Calculated properties

| compound | space group | system | observed | theory | remark | result |
|---|---|---|---|---|---|---|
| ordered WS0.75Se1.25 | Cm | (100) biaxial strain, ε∥ = +1.5%, ε⊥ = 0 | - | DFT (LDA) | doubtful | mean electron effective mass 0.53 electron masses |
| NbRu2Ag | Fm-3m | - | - | PET-MAD-S 1.6 (machine-learned potential) | - | longitudinal speed of sound in a polycrystal 5.107 km/s; transverse speed of sound in a polycrystal 2.320 km/s; elastic Debye temperature 315.2 K |
| CaMn2Ge2 | I4/mmm | - | - | DFT (LDA) | - | net magnetic moment 0.72 μB per atom |
| SnZrF6 | - | sheet | - | DFT-PBE | - | ionization potential 6.96 eV |
| ScB2N3 | Amm2 | - | - | rev-vdW-DF2 | - | volume 9.4 Å³ per atom |
| ordered W0.5Mo0.5O3 | P21/m | - | - | PET-MAD-S 1.6 (machine-learned potential) | - | shear modulus (Hill average) 76.32 GPa; Young's modulus (Hill average) 187.3 GPa |
| Li2Cr3O7 | P21/m | - | - | PBE+U | - | volume 10.7 Å³ per atom |
| ordered Al0.25In0.75As | Cm | - | - | PET-OMat-S (machine-learned potential) | - | formation energy -0.28 eV per atom |
| WTiS3Se | P3m1 | P = 3 GPa | - | rev-vdW-DF2 | - | calculated band gap 0.00 eV |
| Gd3Co2B6 | P63/m | - | - | PBE+U | - | volume 14.2 Å³ per atom |
| Nb5C6 | P63/mcm | - | - | DFT (LDA) | - | density of states within about 0.4 eV of the Fermi level 0.319 states/eV per atom |
| ordered GeSe0.5Te0.5 | - | 2D form, in-plane εxx = εyy = +6% | - | HSE06@PBE | - | calculated smallest direct gap 1.433 eV |
| H3Cu2O3Cl | R-3m | under biaxial strain of +0.8% in the (10-10) plane | - | DFT-PBEsol | - | calculated band gap 0.00 eV |
| CdVO3 | Cmmm | - | - | revTPSS | doubtful: it includes the strain energy of another functional's geometry | formation energy -1.48 eV per atom |
| Cs2TlAuBr6 | Fm-3m | - | - | DFT-PBE | - | density of states within about 0.2 eV of the Fermi level 0.341 states/eV per atom |
| MgZn5Se6 | P3m1 | under biaxial strain of +1.6% in the (10-10) plane | - | DFT (LDA) | - | calculated smallest direct gap 1.198 eV |
| Mg4SnSiO8 | C2/m | - | - | rigid-ion Morse (force field) | - | shear modulus (Hill average) 64.49 GPa; Young's modulus (Hill average) 168.7 GPa; Poisson's ratio (Hill average) 0.308; longitudinal speed of sound in a polycrystal 7.575 km/s; transverse speed of sound in a polycrystal 3.988 km/s; elastic Debye temperature 599.1 K |
| VTaC2 | P-6 | at 15 GPa | - | DFT (r2SCAN) | doubtful: the average over energy may be far from the value at the Fermi level itself, and can even change the other way | density of states within about 0.4 eV of the Fermi level 0.387 states/eV per atom |
| ordered WS1.25Se0.75 | Cm | Cm ordered phase, 40% dissimilar pairs | - | PBE+D3(BJ) | - | volume 18.3 Å³ per atom |
| GeSi7 | Amm2 | +1% uniaxial strain along [001] | - | GFN1-xTB (tight binding) | - | volume 22.3 Å³ per atom |
| SiO2 | C2/c | -1.5% biaxial strain in the (001) plane | - | DFT-PBE | - | energy relative to the unstrained cell 1.849 meV/atom; mean in-plane stress, positive in tension -1.078 GPa |
| wurtzite AlN | P63mc | - | band gap 6.2 eV (2H, 300 K) | PW91 | - | calculated smallest direct gap 4.047 eV |
| Sb | Fm-3m | - | - | DFT (r2SCAN) | - | density of states within about 0.2 eV of the Fermi level 0.684 states/eV per atom; mean Fermi velocity 14.19 10⁵ m/s |
| MoRu | P4/mmm | - | - | DFT (r2SCAN) | without LO-TO splitting | highest zone-center phonon frequency 212 cm⁻¹ |
| ordered Ga0.75In0.25N | P-43m | - | - | DFT-PBEsol | - | lattice constant a 4.619 Å; density 6.402 g/cm³; mean distance to the nearest neighbour 1.984 Å |
| K2PtCl6-type Rb2TiCl6 | - | - | - | DFT-PBE | without LO-TO splitting | highest zone-center phonon frequency 316 cm⁻¹ |
| InNbC2 | P63mc | - | - | DFT-PBEsol | doubtful; without LO-TO splitting | highest zone-center phonon frequency 807 cm⁻¹ |
| Zn2GeSiN4 | Pc | - | - | HSE06@PBE | - | calculated band gap 3.94 eV |
| beta-Ga2O3 | C2/m | - | smallest direct gap 4.9 eV (β, ARPES) | GLLB-SC | - | calculated smallest direct gap 4.194 eV |
| CsCrP2Se7 | C2 | +1% uniaxial strain along [100] | - | PBE0 | - | calculated band gap 2.80 eV |
| CoGe | Pnma | - | - | DFT-PBEsol | - | formation energy -0.28 eV per atom |
| Sc2Se3 | Pnma | (100) biaxial strain, ε∥ = +2%, ε⊥ = 0 | unstrained Sc2Se3 (Fddd): band gap 2.13 eV | DFT-PBE | - | calculated smallest direct gap 0.336 eV |